{"formula": "zinc blende SiC", "case": "complex of interstitial hydrogen and a vacant silicon site, 3C polytype, charge -1, spin 1, about C3v symmetry", "xc": "DD-PBE0 on HSE06 geometries", "total spin population on the C atoms [electrons]": 1.87, "total spin population on the H atoms [electrons]": 0.04, "total spin population on the Si atoms [electrons]": 0.10}